With r2SCAN, we obtain for Ir at the Σ13 (510)[001] symmetric tilt grain boundary in bcc Mo (most stable interstitial segregation site, A = 0.76 nm² per solute atom) (remark: this method missed its lab check) a segregation energy from a substitutional site in bulk Mo (negative if bound) of -0.28 eV.